Simulation summary

Formula & Symmetry & System & expt. & Functional & Remark & Calculated band gap E$_{g}$ [eV] \\
\hline
Cu$_{4}$FeSi$_{2}$S$_{7}$ & #5 & - & - & PBE0-1/3 & not the ground state & 3.95 \\
alpha-Ga$_{2}$O$_{3}$ & #167 & +4.5% shear strain between [11-20] and [1-100] & unstrained Ga2O3 (α, corundum, R-3c): band gap = 5.1 eV & DFT-HSE06 & - & 4.49 \\
Sr$_{2}$MgSe$_{3}$ & #164 & on the lattice of Sr2MgS3 & - & MS2 & - & 2.23 \\
Au$_{4}$BSi & #12 & on the lattice of Pt4BSi & - & DFT-HSE06 & - & 0.00 \\
Ni$_{3}$Ge & #194 & - & - & DFT-PBEsol & - & 0.00 \\
Tl$_{2}$TaSCl$_{5}$ & #107 & - & - & DFT-r2SCAN & - & 2.42 \\
Ag$_{2}$ZnSiS$_{4}$ & #7 & +1.5% uniaxial strain along [010] & unstrained Ag2ZnSiS4 (monoclinic, Pc): band gap = 3.28 eV (direct) & DFT-HSE06 & - & 2.96 \\
rhombohedral LaGaO3 & R-3c & +5.4% shear strain between [0001] and [1-100] & unstrained LaGaO3 (orthorhombic perovskite, Pnma): band gap = 4.4 eV & mBJ & - & 4.32 \\